Simulation summary

amorphous form of Ga2O3, Ga atom (with a share of the trapped electrons; neighbours O at 1.91, 1.93 and 2.02 Å; nearest metal Ga at 2.40 Å; 1.63 Å from the defect) at an O vacancy holding one H (charge -1; as H on metal; the missing O was bonded to 3 Ga; nearest metals Ga at 1.6 Å, Ga at 1.9 Å, Ga at 2.1 Å, Ga at 3.2 Å and Ga at 3.4 Å)
functional: r2SCAN ΔSCF
remark: not checked against measurements; a learned potential made the glass; metals trap two of the electrons; without the cell's charged background, about 0.2 eV higher per unit of positive charge
Ga 2p core-level shift (CLS) from the mean Ga binding energy in the pristine film: -0.39 eV

amorphous Ga-Zn oxide (Ga:Zn = 5:1), Ga atom (with a share of the trapped electrons; neighbours O at 1.85, 1.91 and 1.97 Å; nearest metal Zn at 2.51 Å; 4.21 Å from the defect) at interstitial H (charge -1; as a hydroxyl; nearest metals Ga at 2.4 Å, Ga at 2.6 Å, Zn at 2.6 Å, Ga at 2.7 Å and Zn at 2.9 Å)
functional: LAK ΔSCF on r2SCAN geometries
remark: not checked against measurements; a learned potential made the glass; metals trap two of the electrons; includes a lasting rearrangement of the glass; without the cell's charged background, about 0.2 eV higher per unit of positive charge
Ga 2p core-level shift (CLS) from the mean Ga binding energy in the pristine film: -0.19 eV

amorphous oxide with a metal composition of In:Ga:Zn = 1:4:1, Ga atom (neighbours O at 1.82, 1.86, 1.89 and 1.94 Å; nearest metal In at 3.01 Å; 1.73 Å from the defect) at an O vacancy (charge +2; the missing O was bonded to 3 Ga; nearest metals Ga at 1.7 Å, Ga at 2.3 Å, Ga at 2.3 Å, Ga at 3.4 Å and Ga at 3.6 Å)
functional: HSE06 ΔSCF on r2SCAN geometries
remark: not checked against measurements; a learned potential made the glass; without the cell's charged background, about 0.2 eV higher per unit of positive charge
Ga 2p core-level shift (CLS) from the mean Ga binding energy in the pristine film: 0.41 eV

amorphous In-Ga oxide (In:Ga = 2:1), Ga atom (with a share of the trapped electrons; neighbours O at 1.90, 1.91 and 1.92 Å; nearest metal Ga at 2.55 Å; 1.57 Å from the defect) at an O vacancy (charge 0; the missing O was bonded to 2 In and 2 Ga; nearest metals Ga at 1.6 Å, Ga at 1.7 Å, In at 2.6 Å, In at 2.8 Å and Ga at 3.4 Å)
functional: r2SCAN ΔSCF
remark: not checked against measurements; a learned potential made the glass; includes a lasting rearrangement of the glass
Ga 2p core-level shift (CLS) from the mean Ga binding energy in the pristine film: 0.08 eV

amorphous oxide with a metal composition of In:Ga:Zn = 3:2:1, metal atom (of those within 4 Å) whose 1s level changes most at interstitial H (charge +1)
functional: LAK ΔSCF on r2SCAN geometries
remark: not checked against measurements; a learned potential made the glass; without the cell's charged background, about 0.2 eV higher per unit of positive charge; some sites include a lasting rearrangement of the glass
Ga 2p binding energy minus its mean value in the defect-free film (averaged over 16 Ga sites): 0.20 eV
minimum Ga 2p core-level binding-energy shift over 16 Ga sites (relative to the Ga mean in the defect-free film): -0.38 eV
Ga 2p BE shift vs. the defect-free film's Ga mean (highest of 16 sites occupied by Ga): 0.64 eV
site-averaged Ga 2p CLS in 4-fold oxygen coordination (12 sites, site BE minus mean Ga BE in the defect-free film): 0.21 eV
site-averaged Ga 2p CLS in 5-fold oxygen coordination (4 sites, site BE minus mean Ga BE in the defect-free film): 0.15 eV
In 3d binding energy minus its mean value in the defect-free film (averaged over 12 In sites): 0.23 eV

a-In-Ga-O (cation ratio In:Ga = 1:5), Ga atom (neighbours O at 1.85, 1.85, 1.87 and 1.87 Å; nearest metal Ga at 3.07 Å; 2.13 Å from the defect) at an O vacancy (charge +2; the missing O was bonded to 3 Ga; nearest metals Ga at 1.6 Å, Ga at 2.0 Å, Ga at 2.1 Å, In at 2.9 Å and Ga at 3.6 Å)
functional: r2SCAN ΔSCF
remark: not checked against measurements; a learned potential made the glass; without the cell's charged background, about 0.2 eV higher per unit of positive charge
Ga 2p core-level shift (CLS) from the mean Ga binding energy in the pristine film: 0.88 eV